Computed values

When the (100) surface of B2 NiAl (Pm-3m) (ending in half a plane of Al over Ni) is calculated with r2SCAN meta-GGA, the tensile surface stress averaged over directions is 3.0 N/m. We ran r2SCAN meta-GGA on a (010) slab of wurtzstannite Cu2GeHgS4 (terminated by 2 S over 2 Cu) and found that its tensile surface stress averaged over directions is 0.0 N/m. When a (010) slab of Ga2PtSc (Cmcm, no. 63) (terminated by Pt over 2 Ga) is calculated with r2SCAN meta-GGA, the tensile surface stress averaged over directions is 1.8 N/m. When a (11-1) slab of Ba4ErO12Ru3 (Cm, no. 8) (terminated by BaO over BaO3) is calculated with r2SCAN meta-GGA (remark: 4f levels left out), the tensile surface stress averaged over directions is 0.6 N/m. We ran r2SCAN meta-GGA on the (110) surface of PdAl2 (Fm-3m) (ending in half a plane of PdAl2 over PdAl2) and found that its tensile surface stress averaged over directions is -0.1 N/m. When a (010) slab of As6Ca5Sn2 (Pbam, no. 55) (terminated by Ca over As) is calculated with r²SCAN+rVV10, the tensile surface stress averaged over directions is 0.5 N/m. When the (100) surface of Cu2ZrTe2Se (C2/m) (ending in Cu over TeSe) is calculated with r2SCAN meta-GGA, the tensile surface stress averaged over directions is -0.4 N/m. When the (101) surface of Cu7Ag (P4/mmm) (ending in half a plane of Cu over Cu, Cu, Cu and Ag) is calculated with r2SCAN meta-GGA, the tensile surface stress averaged over directions is 1.2 N/m. We ran r²SCAN+rVV10 on a (110) slab of Cs2PdSb2 (Cmcm, no. 63) (terminated by Cs over Sb and Cs) and found that its tensile surface stress averaged over directions is 0.3 N/m. We ran r²SCAN+rVV10 on the (001) surface of Ba7Ga4Sb9 (Pmmn) (ending in Sb over Ba, Ba2Sb4, 2 Ga and 2 Ga) and found that its tensile surface stress averaged over directions is 0.0 N/m. When the (110) surface of Y11Ni4In9 (Cmmm) (ending in half a plane of Y over YIn) is calculated with r2SCAN meta-GGA, the tensile surface stress averaged over directions is 0.9 N/m. When the (100) surface of CaW2O6 (Pmn21) (ending in half a plane of CaO2 over 2 O) is calculated with r2SCAN meta-GGA, the tensile surface stress averaged over directions is 0.3 N/m. We ran r²SCAN+rVV10 on a (110) slab of NaCl-type lanthanum monoarsenide (terminated by a half-occupied layer of LaAs over LaAs) and found that its tensile surface stress averaged over directions is 0.5 N/m. When the (001) surface of Sr2Cu3 (Cmcm) (ending in Sr2Cu3 over Sr2Cu3) is calculated with r2SCAN meta-GGA, the tensile surface stress averaged over directions is 0.6 N/m. When a (101) slab of Co2Si2Tb (I4/mmm, no. 139) (terminated by Si over Co) is calculated with r2SCAN meta-GGA, the tensile surface stress averaged over directions is 1.7 N/m. When a (101) slab of iron disilicide (FeSi2) (P4/mmm, no. 123) (terminated by Si over Fe) is calculated with r2SCAN meta-GGA, the tensile surface stress averaged over directions is 0.7 N/m. We ran r2SCAN meta-GGA on a (001) slab of η-AuSn4 (Ccce, no. 68) (terminated by 2 Sn over Au) and found that its tensile surface stress averaged over directions is 0.1 N/m. We ran r²SCAN+rVV10 on the (100) surface of SrBi3 (Pm-3m) (ending in half a plane of Bi over SrBi) and found that its tensile surface stress averaged over directions is 0.9 N/m. When a (110) slab of S8SnV4 (F-43m, no. 216) (terminated by S (out of VS) over a half-occupied layer of S, V (out of VS), SnV2S4, VS, 2 S, VS and SnV2S4) is calculated with r2SCAN meta-GGA, the tensile surface stress averaged over directions is 0.5 N/m. We ran r2SCAN meta-GGA on a (10-10) slab of C3GaNb4 (P63/mmc, no. 194) (terminated by Ga (out of Nb2GaC2) over 2 Nb (out of Nb4C2), 2 C (out of Nb2GaC2), Nb2Ga (out of Nb2GaC2), Nb2C2 (out of Nb4C2), Nb2C2 (out of Nb2GaC2) and Nb2GaC2) and found that its tensile surface stress averaged over directions is 3.8 N/m. We ran r2SCAN meta-GGA on a (0001) slab of Al2Ge2Sr (P-3m1, no. 164) (terminated by Al over Ge) and found that its tensile surface stress averaged over directions is 0.3 N/m. When the (100) surface of La3Si3Cl2 (C2/m) (ending in Cl over Cl) is calculated with r²SCAN+rVV10, the tensile surface stress averaged over directions is 0.3 N/m. We ran r2SCAN meta-GGA on a (101) slab of BaCu2S2 (I4/mmm, no. 139) (terminated by a half-occupied layer of Ba over Cu) and found that its tensile surface stress averaged over directions is 0.1 N/m. When a (111) slab of barium magnesium rhenium oxide (Ba2MgReO6) (Fm-3m, no. 225) (terminated by a half-occupied layer of Mg over BaO3) is calculated with r2SCAN meta-GGA, the tensile surface stress averaged over directions is -1.1 N/m. When a (103) slab of Al2MgPd3 (P4/mmm, no. 123) (terminated by Pd over MgPdAl2) is calculated with r2SCAN meta-GGA, the tensile surface stress averaged over directions is 2.5 N/m. We ran r2SCAN meta-GGA on a (110) slab of CN3Ti4 (Pm-3m, no. 221) (terminated by a half-occupied layer of Ti2N2 over Ti2CN) and found that its tensile surface stress averaged over directions is 2.1 N/m. When a (100) slab of yttrium hexaboride (YB6) (Pm-3m, no. 221) (terminated by a half-occupied layer of Y over B) is calculated with r2SCAN meta-GGA, the tensile surface stress averaged over directions is 1.0 N/m. When a (20-1) slab of Nb2Se4V (C2/m, no. 12) (terminated by Se over Se and Nb) is calculated with r2SCAN meta-GGA, the tensile surface stress averaged over directions is 1.0 N/m. We ran r2SCAN meta-GGA on a (10-10) slab of 2H-gold (terminated by Au over Au) and found that its tensile surface stress averaged over directions is 2.6 N/m. When a (11-2) slab of La11O26V4 (P-1, no. 2) (terminated by 6 O over 2 O) is calculated with r2SCAN meta-GGA, the tensile surface stress averaged over directions is 1.1 N/m. We ran r2SCAN meta-GGA on the (111) surface of Co2MnSn (Fm-3m) (ending in half a plane of Mn over Co) and found that its tensile surface stress averaged over directions is -0.7 N/m. When a (110) slab of Sb3Sc4Se (Cmmm, no. 65) (terminated by a half-occupied layer of SbSe over 2 Sc) is calculated with r2SCAN meta-GGA, the tensile surface stress averaged over directions is -0.5 N/m.